Calculated properties

When inward transport of atomic chlorine at the RuAl (100) facet terminated by aluminum (1.4 Cl atoms/nm², from its most stable site on the surface to that up to 2.15 Å deep) is calculated with rev-vdW-DF2 + harmonic transition-state theory (remark: not checked against measurements; a lower route may have been missed; the saddle leads to a state with a displaced host atom), the log10 of the rate constant in s⁻¹ (200 °C) is -69.5, the log10 of the rate constant in s⁻¹ (300 °C) is -55.3 and the log10 of the rate constant in s⁻¹ (400 °C) is -45.4.

When outward diffusion of F at the Al(111) surface (2.0 F atoms/nm², from its most stable site 2.15 to 4.3 Å deep to that up to 2.15 Å deep) is calculated with r2SCAN+rVV10 + harmonic transition-state theory on rescaled rev-vdW-DF2 geometries and vibrations (remark: not checked against measurements), the log10 of the rate constant in s⁻¹ (200 °C) is 4.7, the log10 of the rate constant in s⁻¹ (300 °C) is 6.1 and the log10 of the rate constant in s⁻¹ (400 °C) is 7.0.

We ran transition-state theory on r2SCAN+rVV10 on the reaction Si-CH3 + HCl → Si-Cl + CH4 of one molecule with one Si-CH3 bond in organosilicate glass (SiCOH) with one methyl group to each Si (modelled as Si22C22O33H66) (at one 1.85 Å bond picked for a low product, with the attacked Si bonded to 2 O and 2 C, and the leaving C to 3 H and 1 Si at angles of 110°, 111° and 112° to the bond) (remark: not checked against measurements; the glass is a bond-switching model; may be several orders of magnitude too high; no tunnelling or back reaction) and found that its log10 of the rate constant in s⁻¹ (once the molecule is beside the bond, 25 °C) is -10.9 and its log10 of the rate per bond in s⁻¹ (in equilibrium with the gas at 1 bar, 25 °C) is -19.0.

When the reaction B-N + HF → B-F + H-N of one molecule with one B-N bond in Si28B24N54C8H10 model of amorphous SiBCN with 8 at.% hydrogen (at one 1.51 Å bond picked as typical, with the attacked B bonded to 2 N and 1 C, and the leaving N to 1 B and 2 Si at angles of 124° and 140° to the bond) is calculated with transition-state theory on r2SCAN+rVV10 (remark: not checked against measurements; the glass is a bond-switching model; this glass's gap and easiest reactions may be those of defects; the attacked bond doesn't fully break; no tunnelling or back reaction), the log10 of the rate constant in s⁻¹ (once the molecule is beside the bond, 400 °C) is 10.4, the log10 of the rate per bond in s⁻¹ (in equilibrium with the gas at 1 bar, 400 °C) is 0.7, the log10 of the rate constant in s⁻¹ (once the molecule is beside the bond, 900 °C) is 11.6 and the log10 of the rate per bond in s⁻¹ (in equilibrium with the gas at 1 bar, 900 °C) is 2.9.